DFT results

We ran HSE06 at r2SCAN's lattice on Hf on Al's site next to interstitial H in theta-Al2O3 (space group C2/m) (charge 0, Cs symmetry, local vibrational mode: the 2nd highest of 3) and found that its harmonic wavenumber for a supercell of 100 lattice sites with single-k-point sampling is 1454 1/cm.
We ran r2SCAN+rVV10 on the band of the Ga-N stretch of NH2 bonded to Ga (one mode per cell) at the reacting site after the step N-H* + SiMe3(NMe2) → N-SiMe3* + HNMe2 on NH₂/H-terminated GaN(101̄0) (one NH₂ on each surface Ga, one H on each surface N) (cell area 1.0 nm²) (remark: the product may have lower forms) and found that its harmonic frequency is 594 1/cm and its harmonic wavenumber ν̃ of the deuterated analogue (D instead of H) is 577 1/cm.